Calculated properties

When AuMg₂Sr [No. 63] is calculated with r²SCAN, the average QTAIM charge of Sr is 1.29 e, the average QTAIM charge of Mg is 0.94 e and the average QTAIM charge of Au is -3.17 e. When Al₂CuLiS₄ [No. 82] is calculated with r²SCAN, the electron eff. mass (ab plane) is 0.37 m_e and the c-axis electron effective mass is 0.68 m_e. When Ac4AuO7 [C2/m] is calculated with r²SCAN, the shortest Au–O distance is 2.07 Å and the shortest Ac–O distance is 2.38 Å. We ran r2SCAN+rVV10 on Am₂OCl₈ [No. 71] and found that its modulus of elasticity in shear is 5.4 GPa, its E is 14.2 GPa, its Poisson ratio (ν) is 0.33, its mass per unit volume is 3.93 g/cc, its bulk modulus −V(∂P/∂V) is 9.5 GPa and its A^U is 13. We ran r2SCAN+rVV10 on the 121Sb Mössbauer spectrum of HoCa₃Sb₃ [No. 9] and found that its mean isomer shift δ with respect to InSb is 1.50 mm/s. We ran r2SCAN+rVV10 on Sn₂Se₂S [No. 71] (remark: metallic, and in good metals electrons carry most of the heat) and found that its B/G is 1.64, its speed of longitudinal sound waves is 3.44 km s⁻¹, its shear sound velocity is 1.99 km s⁻¹, its average sound speed v_avg is 2.21 km s⁻¹, its θ_Debye is 224 K and its lower limit of lattice thermal conductivity is 0.48 W/(m·K). We ran r²SCAN on Ru₅NbHf₄ [No. 123] and found that its hafnium 5d occupation number per atom is 2.9, its centroid of the occupied Hf 5d PDOS (EF = 0) is -3.32 eV, its niobium 4d occupation number per atom is 4.0, its centroid of the occupied Nb 4d PDOS (EF = 0) is -3.46 eV, its ruthenium 4d occupation number per atom is 7.3 and its centroid of the occupied Ru 4d PDOS (EF = 0) is -3.21 eV. When La2Pd3Zn [Fmmm] is calculated with r²SCAN, the Drude plasma energy ħΩ_p is 3.53 eV, the rms Fermi velocity ⟨v_F²⟩^(1/2) is 3.96 ×10⁵ m/s, the product of electrical resistivity ρ and carrier mean free path λ is 17.0 ×10⁻¹⁶ Ω m², the lowest free-carrier plasma energy is 3.00 eV, the ωp,max is 3.89 eV and the ρ × λ (best axis) is 13.5 ×10⁻¹⁶ Ω m². When InRh₂ [No. 62] is calculated with r²SCAN, the In-site Vzz is 4.72 ×10²¹ V/m², the (Vxx − Vyy)/Vzz at the In site is 0.55, the magnitude of the In quadrupole coupling constant is 88.1 MHz and the highest-frequency In NQR line is 14.3 MHz. We ran r2SCAN+U+rVV10 on Sn₂CrBaF₈ [No. 2] and found that its barium 5p occupation number per atom is 5.9, its mean energy of the filled barium 5p states measured from the valence band edge is -11.73 eV, its chromium 3d occupation number per atom is 4.3, its mean energy of the filled chromium 3d states measured from the valence band edge is -1.19 eV, its tin 5s occupation number per atom is 1.7 and its mean energy of the filled tin 5s states measured from the valence band edge is -4.39 eV. When AlPd₃Mn [No. 63] is calculated with r²SCAN, the magnitude of the Al quadrupole coupling constant is 1.29 MHz and the highest-frequency Al NQR line is 0.382 MHz. We ran r2SCAN+rVV10 on SrEu2SbBr3 [P4/mmm] and found that its total solar absorptance of an opaque surface is 82 %, its fraction of daylight transmitted by a 10-nm-thick film is 71 %, its width of the hyperbolic region is 0.00 eV and its mean interband ε″ (800–2500 nm) is 2.1. We ran r²SCAN on Pb₆YEu [No. 123] and found that its density of states at the Fermi energy including spin-orbit interaction is 0.95 per eV per atom. When RhRuMn₂ [No. 123] is calculated with r2SCAN with spin–orbit coupling, the MCA constant is 1.41 MJ/m³, the MAE is 0.24 meV per magnetic atom, the anisotropy field is 2.3 T, the dimensionless magnetic hardness (κ) is 0.86, the upper limit of the energy product is 472 kJ/m³ and the spin magnetization μ₀M is 1.54 T. When Al₃AgAs₂Te₂ [No. 115] is calculated with GW (G₀W₀@r2SCAN), the calculated electronic band gap is 1.87 eV. When UGdSr₂O₆ [No. 225] is calculated with r2SCAN+U, the saturation magnetic polarisation Js is 0.56 T. When Bi₂Cu₂Ba [No. 129] is calculated with r2SCAN+rVV10, the mean interband ε″ (800–2500 nm) is 18. We ran r²SCAN on Ru₄UB₄ [No. 142] and found that its interband part of Im ε(ω) at a photon energy of 0.5 eV is 54, its interband part of Im ε(ω) at a photon energy of 0.75 eV is 32, its interband part of Im ε(ω) at a photon energy of 1 eV is 38, its interband part of Im ε(ω) at a photon energy of 1.25 eV is 42, its interband part of Im ε(ω) at a photon energy of 1.5 eV is 38 and its interband part of Im ε(ω) at a photon energy of 2 eV is 31. When CuNi₃Hf₄ [No. 25] is calculated with r²SCAN, the Cu-site Vzz is 6.06 ×10²¹ V/m², the (Vxx − Vyy)/Vzz at the Cu site is 0.09, the magnitude of the Cu quadrupole coupling constant is 32.2 MHz and the highest-frequency Cu NQR line is 16.1 MHz. When MgCr₂O₄ (magnesium chromite) [No. 63] is calculated with r2SCAN+U, the magnetic moment per atom is 0.00 μB/atom. We ran r2SCAN+rVV10 on PbBaSiS₄ [No. 11] and found that its CBM effective mass is 0.48 m_e. When Cr₄GaZnSe₈ [No. 216] is calculated with r²SCAN, the elastic stiffness C11 is 96.1 GPa, the elastic stiffness C12 is 56.1 GPa and the elastic stiffness C44 is 40.7 GPa. We ran r²SCAN on Bi₂PtTi₄ [No. 140] and found that its titanium 3d occupation number per atom is 2.9, its centroid of the occupied Ti 3d PDOS (EF = 0) is -1.73 eV, its platinum 5d occupation number per atom is 8.8, its centroid of the occupied Pt 5d PDOS (EF = 0) is -4.54 eV, its bismuth 6s occupation number per atom is 1.7 and its centroid of the occupied Bi 6s PDOS (EF = 0) is -11.44 eV. When PtNb₁₄Ti [No. 65] is calculated with r²SCAN, the Ti-site Vzz is 4.68 ×10²¹ V/m², the (Vxx − Vyy)/Vzz at the Ti site is 0.30, the magnitude of the Ti quadrupole coupling constant is 28.0 MHz and the highest-frequency Ti NQR line is 5.94 MHz. When Rb₃P₁₁ [No. 60] is calculated with r2SCAN+rVV10, the average volume per atom is 28.8 Å3/atom. When Sn₂AgCa [No. 63] is calculated with r²SCAN, the average volume per atom is 26.5 Å3/atom. We ran HSE06 on C₁₃H₁₁CuN₃O₂S [No. 2] and found that its calculated electronic band gap is 3.39 eV. When KCoRhSe3 [P21/m] is calculated with HSE06, the calculated direct band gap is 1.94 eV. When Ta₂Tl₄S₁₁ [No. 2] is calculated with r2SCAN+rVV10, the modulus of elasticity in shear is 7.4 GPa, the E is 20.0 GPa, the Poisson ratio (ν) is 0.35, the mass per unit volume is 5.88 g/cc, the bulk modulus −V(∂P/∂V) is 22.3 GPa and the A^U is 3.2. We ran r²SCAN on Mg₄Sc₅ [No. 139] and found that its formation energy is 0.01 eV/atom. We ran r²SCAN on Pm₄N₂S₃ [No. 12] and found that its average volume per atom is 23.4 Å3/atom. When C₂₄H₄₂As₂Br₂Pd [No. 2] is calculated with r2SCAN+rVV10, the CBM effective mass is 2.50 m_e.